Calculated properties

Mo(110), with half a layer of O in threefold hollows (2×1), Mo atom (in Cl4Mo; bonded to 4 Cl, and to 2 O of the surface) of reacted MoCl5 (split into Cl4Mo (on Mo and O) and Cl (on Mo)), coverage 0.89 per nm²; PBEsol ΔSCF on r2SCAN+rVV10 geometries (remark: its lab check passed, but had no case like this; other products may be lower; about the mean of a spin-split line; less sure for a transition metal in a compound); Mo 3d5/2 binding energy (referenced to the Fermi level, calibrated to one measured line): 228.71 eV; E_B(Mo 3d5/2) − E_B(substrate Mo 3d5/2): 0.81 eV